Simulation summary

Crystal, Symmetry, Case, Theory, Remark, Result
TiN, Fm-3m, "free-standing 1.06 nm thick (100) film, 5 atomic layers, with 5.6 N atoms/nm² adsorbed in an ordered layer on the top face, 300 K, current along [011], by projection on atomic spheres", r2SCAN, the adsorbed layer is unstable against desorbing as molecules, "proportion of the total ballistic conductance G_bal in the nitrogen adlayer 0.8 %; layer-resolved ballistic conductance fraction (layer 1 from the top, mixed Ti–N plane) 13.1 %; layer-resolved ballistic conductance fraction (layer 2 from the top, mixed Ti–N plane) 20.8 %; layer-resolved ballistic conductance fraction (layer 3 from the top, mixed Ti–N plane) 21.2 %; layer-resolved ballistic conductance fraction (layer 4 from the top, mixed Ti–N plane) 23.4 %; layer-resolved ballistic conductance fraction (layer 5 from the top, mixed Ti–N plane) 20.7 %"
Os2Al3, I4/mmm, "free-standing 3.09 nm thick (101) film, 51 atomic layers, both faces Al-terminated and cut 0.59 Å above the next Al layer, 300 K, current along [010], by projection on atomic spheres", r2SCAN, "magnetic here, unlike the bulk, perhaps spuriously; functionals differ widely on its moments", relative contribution of atomic layer 37 from the top (aluminum) to the ballistic conductance 0.4 %; relative contribution of atomic layer 38 from the top (osmium) to the ballistic conductance 4.3 %; relative contribution of atomic layer 39 from the top (osmium) to the ballistic conductance 4.1 %; relative contribution of atomic layer 40 from the top (aluminum) to the ballistic conductance 0.4 %; relative contribution of atomic layer 41 from the top (aluminum) to the ballistic conductance 0.2 %; relative contribution of atomic layer 42 from the top (aluminum) to the ballistic conductance 0.4 %